[ωB97M-V//ωB97X-D3(BJ)] gaseous RuCpMe(CO)2, name: dicarbonyl(cyclopentadienyl)(methyl)ruthenium: positive-ion energy change on relaxing from the neutral's geometry = -0.57 eV
[ωB97M-V//ωB97X-D3(BJ)] gaseous SeH(SiMe3), name: hydrido(trimethylsilyl)selenium: positive-ion energy change on relaxing from the neutral's geometry = -0.27 eV
[ωB97M-V//ωB97X-D3(BJ)] gaseous Ir(PF3)3, name: tris(trifluorophosphine)iridium: positive-ion energy change on relaxing from the neutral's geometry = -0.80 eV, E(anion//anion) − E(anion//neutral) = -1.01 eV
[ωB97M-V//ωB97X-D3(BJ)] gaseous SiMe3(SMe), name: (methanethiolato)trimethylsilane: positive-ion energy change on relaxing from the neutral's geometry = -0.29 eV
[ωB97M-V//ωB97X-D3(BJ)] gaseous MgF(OH), name: fluoro(hydroxo)magnesium: positive-ion energy change on relaxing from the neutral's geometry = -0.47 eV, E(anion//anion) − E(anion//neutral) = -0.32 eV
[ωB97M-V//ωB97X-D3(BJ)] gaseous Zn(OEt)2, name: diethoxozinc: positive-ion energy change on relaxing from the neutral's geometry = -0.35 eV
[ωB97M-V//ωB97X-D3(BJ)] gaseous SnH2(NHMe2), name: (dimethylamine)dihydridotin: positive-ion energy change on relaxing from the neutral's geometry = -0.54 eV
[ωB97M-V//ωB97X-D3(BJ)] gaseous Sc(NH2)3, name: triamidoscandium: positive-ion energy change on relaxing from the neutral's geometry = -0.67 eV